First-principles data

When Co4NiPd [Amm2] is calculated with r²SCAN, the maximum local magnetic moment is 2.00 Bohr magnetons, the magnetisation μ_0M is 1.42 T, the Fermi-level spin polarization magnitude is 54 % and the magnetic energy difference ΔE = E_other − E_FM (lowest-energy other order) is 162 meV per magnetic atom.